| Formula | Symmetry | System | Theory | Surface energy [J/m²] |
|---|---|---|---|---|
| YPtAs | P6<sub>3</sub>/mmc, hexagonal | (11-28) surface plane | r2SCAN+rVV10 | 1.35 |